Calculated properties

Crystal & Symmetry & Method & Bulk modulus [GPa] \\
\hline
Fe$_2$Co$_3$Ni$_3$ & P$\bar{4}$m2, no. 115 & EAM (force field) & 160 \\
Mn2NiZn & P4/mmm & SevenNet-0 (machine-learned potential) & 125 \\
HgZnS2 & P3m1 & PET-OMat-S (machine-learned potential) & 58 \\
Rb$_2$CaHfSe$_4$ & C2/m, no. 12 & GGA-PBEsol & 39 \\
Ga$_5$AlN$_3$As$_3$ & Pm, no. 6 & GGA-PBEsol & 106 \\
Fe$_2$Co$_4$Ni & C2/m, no. 12 & PET-OMat-S (machine-learned potential) & 169 \\
LiMg4B3N6 & Im-3m & GGA-PBEsol & 108 \\
ordered Sn$_{0.5}$Ge$_{0.25}$Si$_{0.25}$ & P3m1, no. 156 & GFN1-xTB (tight binding) & 56 \\
ZnSiN$_2$ & P3m1, no. 156 & PET-OMat-S (machine-learned potential) & 162 \\
Pb4SeS3 & Pm-3m & PET-OMAD-S (machine-learned potential) & 53 \\
Zn2STe & P3m1 & PET-MAD-S 1.6 (machine-learned potential) & 58 \\
VMnB$_2$ & Amm2, no. 38 & GGA-PBEsol & 278 \\
CdHgZn$_2$S$_4$ & P3m1, no. 156 & GGA-PBE & 59 \\
ordered Sn$_{0.25}$Si$_{0.75}$ & Cm, no. 8 & GGA-PBEsol & 74 \\
W$_3$Ge$_2$Si$_4$ & Fmm2, no. 42 & SevenNet-0 (machine-learned potential) & 189 \\
BiSbSeTe$_2$ & P2/m, no. 10 & PBE+D3(BJ) & 39 \\